{"compound": "RbKAg₂Te₂", "space_group": "C2/m, #12", "method": "HSE06", "calculated band gap [eV]": 1.29}
{"compound": "LiCdInSe₃", "space_group": "P1, #1", "method": "sX-LDA", "calculated band gap [eV]": 1.79}
{"compound": "MgZn₂STeSe", "space_group": "C2, #5", "method": "MGGAC", "calculated band gap [eV]": 2.71}
{"compound": "NbV2Mn3Al6", "space_group": "Imm2", "method": "LDA", "calculated band gap [eV]": 0.25}